{"formula": "gas-phase dissociative ionization e⁻ + GaH2(NHtBu) → GaH(NHtBu) + H⁺ + 2 e⁻", "xc": "PBE0-D3(BJ)//ωB97X-D3(BJ)", "remark": "not checked against measurements", "thermochemical threshold Eth(0 K) [eV]": 16.95}
{"formula": "zircon-type hafnium silicate", "case": "vacancy-boron pair (V_{O}–B_{Si}), in its lowest form at each charge", "xc": "DFT-HSE06", "remark": "not checked against measurements", "relaxation volume ΔV_rel of the +2 charge state, Fermi energy at the valence band edge [Å3]": -1.2, "relaxation volume in charge state +2 with the Fermi level at the conduction band minimum [Å3]": 6.7}
{"formula": "α-quartz SiO2(0001) surface at a geminal hydroxyl coverage of 9.7 nm⁻²", "case": "N atom (in C11H25HfN3; bonded to H, 2 C and Hf; donating an H bond to O; N-C 1.47 to 1.48 Å, N-Hf 2.39 Å) of reacted HfCp(NMe2)3 (turned into C11H25HfN3 (with H2 from the slab, on O)), coverage 0.70 per nm²", "xc": "PBEsol ΔSCF on r²SCAN+rVV10 geometries", "remark": "not checked against measurements; other products may be lower", "N 1s core-level shift (CLS) from the N site with 2 C and one Hf as bonded neighbors in gas-phase Hf(C5H5)(NMe2)3 [eV]": 3.00}
{"formula": "Ge(110) surface with each topmost Ge atom bonded to one H atom", "case": "etch step (*Ge)(*GeH)2GeF + HF(g) + HF(g) → (*Ge)(*GeH)GeF2 + *GeH2 + HF(g) (HF breaking the Ge-Ge chain bond, with a second HF as the proton's relay), 1.36 nm² cell", "xc": "r²SCAN+rVV10", "Ge-F distance at the transition state (a bond that the reaction forms) [Å]": 2.31, "F-H distance at the transition state (a bond that the reaction forms) [Å]": 1.18, "Ge-H distance at the transition state (a bond that the reaction forms) [Å]": 1.73, "F-H distance at the transition state (a bond that the reaction breaks, shorter of two) [Å]": 1.11, "F-H distance at the transition state (a bond that the reaction breaks, longer of two) [Å]": 1.51, "scissile Ge–Ge bond length in the transition-state geometry [Å]": 2.84}
{"formula": "a-In-Zn-O (cation ratio In:Zn = 1:5)", "case": "In atom (bonded to 5 O; 1.80 Å from the defect) at an O vacancy (charge +2; the missing O was bonded to 2 In and 2 Zn; nearest metals In at 1.8 Å, Zn at 2.2 Å, Zn at 2.5 Å, In at 2.9 Å and Zn at 3.2 Å)", "xc": "DFT-r2SCAN", "remark": "not checked against measurements; a learned potential made the glass; without the cell's charged background, about 0.2 eV higher per unit of positive charge; with the core hole its sign may differ", "initial-state In 1s core-level binding energy shift relative to the In average in the defect-free film [eV]": 0.32, "initial-state In 1s core-level shift (CLS) from the same atom's binding energy in the pristine structure [eV]": 0.88}
{"formula": "AlBrCl3 adsorbed on Al-terminated γ-TiAl(110)", "xc": "rev-vdW-DF2", "Bader charge on the adsorbate (net) [e]": -2.04, "ΔΦ upon adsorption (1 adsorbate per 1.37 nm²) [eV]": 0.59, "ω_max of the adsorbate (harmonic) [1/cm]": 290}
{"formula": "reaction RhCp(CO)* → Rh(CO)* + (Cp)* on Al/Rh-terminated RhAl(110)", "xc": "rev-vdW-DF2", "remark": "this method puts whole depositions too far uphill", "reaction energy for separately adsorbed reactants and products [eV]": 0.64}
{"formula": "a-In–Ga–Zn–O with cation ratio In:Ga:Zn = 10:1:1", "case": "O atom (bonded to 3 In and 1 Zn; 3.51 Å from the defect) at an O vacancy holding one H (charge -1; as H on metal; the missing O was bonded to 4 In; nearest metals In at 1.7 Å, In at 1.9 Å, In at 2.2 Å, In at 3.1 Å and In at 3.7 Å)", "xc": "LAK on r²SCAN geometries", "remark": "such values missed their lab check; a learned potential made the glass; it may ionize in a larger cell; metals trap two of the electrons, and in HSE06 such forms are almost never as stable as charge +1", "oxygen-17 quadrupolar coupling C_Q [MHz]": 3.08}